DFT results

We ran MACE-MPA-0 (machine-learned potential) on MgZn5O6 in Cm and found that its bulk modulus is 129 GPa.
When lithium bismuthate (LiBiO3) in R-3 is calculated with PBE+D3, the bulk modulus is 70 GPa.
We ran DFT (PBE) on Sr3Mg3N4 in P2/m (on the lattice of Ca3Mg3N4) and found that its bulk modulus is 112 GPa.
When Ag3Cu2NiAl2 in Amm2 is calculated with PET-OMat-S (machine-learned potential), the bulk modulus is 117 GPa.
When face-centered cubic hafnium is calculated with r2SCAN meta-GGA, the bulk modulus is 106 GPa. In the lab, Hf (hcp, P63/mmc) shows a bulk modulus of 109 GPa.
We ran PET-MAD-S 1.6+D3(BJ) (machine-learned potential) on ordered GaTe0.5Se0.5 in P3m1 and found that its bulk modulus is 29 GPa.
When Ni4SiPd3 in Pm is calculated with PET-OMat-S (machine-learned potential), the bulk modulus is 178 GPa.
We ran PET-OMat-S (machine-learned potential) on ZnTiNiO4 in Imma and found that its bulk modulus is 161 GPa.